First-principles data

Task: estimate the PBEsol ΔSCF on r2SCAN+rVV10 geometries result for a surface Ti atom (bonded to 7 Si, and to Cl of the adsorbate; 0.1 Å above the adsorbate-free surface's top heavy atom) beside reacted HCl (split into Cl (on Ti) and H (on Si and Ti)) on bare C54-TiSi2(001) (coverage 0.64 per nm²) (remark: its lab check passed, but had no case like this; the thin slab distorts; the surface is metastable, as it has a lower form; includes a rearrangement of the slab; other products may be lower).
Answer: core-level Ti 2p3/2 binding-energy shift (relative to the substrate's own line) 0.63 eV

Q: What does RPBE ΔSCF on r2SCAN+rVV10 geometries give for a surface Ti atom (bonded to 5 N, and to O and Mo of the adsorbate; 0.1 Å above the adsorbate-free surface's top heavy atom) beside the adsorbed product of the step MoO2Cl2 → MoO2Cl* + Cl* on bare, unpassivated (100) TiN (θ = 0.86 nm⁻²) (remark: its lab check passed, but had no case like this; the product may have lower forms)?
A: The core-level Ti 2p3/2 binding-energy shift (relative to the substrate's own line) is 0.06 eV.